DFT results

## Ti2HfS2Se4 (space group P3m1)
r2SCAN+D3(BJ) results
elastic constant C33: 42.83 GPa
elastic constant C44: 12.80 GPa
Poisson's ratio (Hill average): 0.217

## Ti4NiAg (space group P4/mmm)
HSE06 results
elastic constant C33: 164.4 GPa
elastic constant C44: 70.44 GPa
Poisson's ratio (Hill average): 0.312
longitudinal speed of sound in a polycrystal: 5.793 km/s
transverse speed of sound in a polycrystal: 3.026 km/s
elastic Debye temperature: 401.8 K

## In3MgLa4 (space group R-3m)
PBEsol results
elastic constant C33: 102.9 GPa
elastic constant C44: 17.29 GPa
Poisson's ratio (Hill average): 0.313
longitudinal speed of sound in a polycrystal: 3.435 km/s
transverse speed of sound in a polycrystal: 1.791 km/s
elastic Debye temperature: 192.7 K

## GaZn2Ca (space group R-3m)
PBEsol results
elastic constant C33: 59.69 GPa
elastic constant C44: 21.39 GPa
Poisson's ratio (Hill average): 0.291
longitudinal speed of sound in a polycrystal: 4.085 km/s
transverse speed of sound in a polycrystal: 2.217 km/s
elastic Debye temperature: 270.8 K